DFT results

Pb4MgSe2Te3 [R3m] by PBEsol → formation energy -0.53 eV/atom
intermetallic MoSn2 [I4/mcm] by PET-OMat-S (machine-learned potential) → bulk modulus 116 GPa
Al3As2Sb [Cmc2_1] by PET-OMAD-S (machine-learned potential) → formation energy -0.31 eV/atom
GaHgAsTe [Cm] by PBEsol (remark: doubtful: it relaxed to a cell whose proportions differ from the given one's by over 8%) → calculated band gap 0.00 eV